Simulation summary

[PBEsol] Si: the Si(001) surface with 3 Ge added, structure 44a901: relative energy (starting structure = 0) = -0.27 eV